| compound | space group | case | theory | result |
|---|---|---|---|---|
| Hf6TaNbC8 | C2/m, no. 12 | -1.5% isotropic strain within the (001) plane | SevenNet-0 (machine-learned potential) | E(ε) − E(0) 7.770 meV atom⁻¹; mean in-plane stress σ∥ (positive = tensile) -6.898 GPa |
| GeSi2 | P-3m1, no. 164 | +2.4% isotropic strain within the (0001) plane | PBEsol | E(ε) − E(0) 14.48 meV atom⁻¹; mean in-plane stress σ∥ (positive = tensile) 4.467 GPa |
| InGaSe2 | R3m, no. 160 | +2% equibiaxial strain in (0001), other strain components zero | LDA | E(ε) − E(0) 6.724 meV atom⁻¹; mean in-plane stress σ∥ (positive = tensile) 1.986 GPa |
| Mg4SeTe3 | Cm, no. 8 | +3% equibiaxial strain in (001), other strain components zero | PET-OMAD-S (machine-learned potential) | E(ε) − E(0) 13.43 meV atom⁻¹; mean in-plane stress σ∥ (positive = tensile) 2.177 GPa |
| VW2N3 | Amm2, no. 38 | +6.75% shear, axes [010] and [100] | PET-MAD-S 1.6 (machine-learned potential) | E(ε) − E(0) 19.42 meV atom⁻¹; shear stress 9.657 GPa |
| matlockite (PbFCl) | - | uniaxially strained by -1.5% along [001] | PBEsol | E(ε) − E(0) 0.594 meV atom⁻¹; longitudinal stress in uniaxial tension (+) or compression (−) -0.624 GPa |
| MgZnO2 | R-3m, no. 166 | uniaxially strained by -1% along [0001] | rigid-ion Morse (force field) | E(ε) − E(0) 0.817 meV atom⁻¹; longitudinal stress in uniaxial tension (+) or compression (−) -2.801 GPa |
| GeSn2N4 | P21/m, no. 11 | uniaxially strained by +2% along [001] | r²SCAN | E(ε) − E(0) 2.342 meV atom⁻¹; longitudinal stress in uniaxial tension (+) or compression (−) 2.595 GPa |
| HfZrTi2O8 | Pm, no. 6 | +3% shear, axes [100] and [010] | PBE | E(ε) − E(0) 1.038 meV atom⁻¹; shear stress 0.580 GPa |
| K2SnGeCl6 | Pm, no. 6 | +0.75% isotropic strain within the (100) plane | LAK | E(ε) − E(0) 0.079 meV atom⁻¹; mean in-plane stress σ∥ (positive = tensile) 0.160 GPa |
| MoSe2 | - | freestanding sheet, uniaxial Δa/a0 = +1%, with a the shortest lattice vector | rev-vdW-DF2 | E(ε) − E(0) 1.017 meV atom⁻¹; 2D uniaxial stress σ (positive in tension) 1.008 N/m |
| rutile ZnF2 | P42/mnm | -1.5% uniaxial strain along [001] | PET-OMat-S (machine-learned potential) | E(ε) − E(0) 0.950 meV atom⁻¹; longitudinal stress in uniaxial tension (+) or compression (−) -1.676 GPa |